Crystal & Symmetry & Case & Functional & Surface energy [J/m2] \\
\hline
ordered Mg0.5Cd0.5S (11-20) & P3m1 & 4.0-Å-thick slab & LDA & 0.53 \\